First-principles data

SrNb<sub>5</sub>O<sub>8</sub> (strontium niobium oxide) (P4/m, No. 83), neutral B interstitial, cell size N<sub>atoms</sub> = 28
functional: r2SCAN
largest displacement of a host atom: 0.093 Å

Na<sub>4</sub>TiO<sub>4</sub> (sodium titanium oxide) (P-1, No. 2), neutral vacant O site (site 3 of 4), cell size N<sub>atoms</sub> = 36
functional: r2SCAN
largest displacement of a host atom: 0.166 Å

CdGeTeO<sub>6</sub> (P312, No. 149), neutral Te self-interstitial, cell size N<sub>atoms</sub> = 27
functional: HSE06
largest displacement of a host atom: 1.308 Å

Ge<sub>5</sub>C (P-3m1, No. 164), neutral C self-interstitial, cell size N<sub>atoms</sub> = 36
functional: r2SCAN
largest displacement of a host atom: 1.826 Å

Pm2O3 (P-3m1), neutral O interstitial, 30-atom cell
functional: r2SCAN
largest displacement of a host atom: 0.943 Å

Zr<sub>2</sub>O (zirconium oxide) (P-3m1, No. 164), neutral O self-interstitial, cell size N<sub>atoms</sub> = 27
functional: r2SCAN
largest displacement of a host atom: 2.460 Å

SrBaSe2O6 (#148), neutral selenium self-interstitial (Se_i), supercell of 30 atoms
functional: HSE06
largest displacement of a host atom: 0.426 Å

NiCO3 (R-3c), neutral C interstitial, 40-atom cell
functional: r2SCAN
remark: not the ground state
largest displacement of a host atom: 0.644 Å

Hg<sub>3</sub>Zn<sub>3</sub>S<sub>4</sub>Se<sub>2</sub> (Cm, No. 8), neutral Zn self-interstitial, cell size N<sub>atoms</sub> = 36
functional: PBEsol
remark: doubtful: a label or description may not fit the structure that was computed
largest displacement of a host atom: 2.705 Å

Si<sub>6</sub>C<sub>5</sub>Ge (P-4m2, No. 115), neutral vacant C site (site 2 of 3), cell size N<sub>atoms</sub> = 48
functional: PBEsol
largest displacement of a host atom: 1.523 Å

CsNaPb<sub>2</sub>Br<sub>6</sub> (cesium sodium lead bromide) (R3, No. 146), neutral Br-on-Pb antisite defect (site 1 of 2), cell size N<sub>atoms</sub> = 40
functional: r2SCAN
largest displacement of a host atom: 1.089 Å

GeSi<sub>7</sub>C<sub>7</sub>Sn (Pmm2, No. 25), neutral C self-interstitial, cell size N<sub>atoms</sub> = 32
functional: r2SCAN
largest displacement of a host atom: 0.744 Å

Ti8PdSi2Sb4 (C2), neutral Ar interstitial, 30-atom cell
functional: r2SCAN
largest displacement of a host atom: 2.219 Å

InGaBP<sub>3</sub> (Imm2, No. 44), neutral Ga-on-P antisite defect (next to 2 B), cell size N<sub>atoms</sub> = 30
functional: r2SCAN
largest displacement of a host atom: 0.291 Å

BaInVF<sub>6</sub> (barium indium vanadium fluoride) (P3m1, No. 156), neutral He interstitial, cell size N<sub>atoms</sub> = 27
functional: r2SCAN
largest displacement of a host atom: 0.199 Å

Be2Zn5S4Se3 (R3m), neutral Zn interstitial, 56-atom cell
functional: r2SCAN
largest displacement of a host atom: 0.213 Å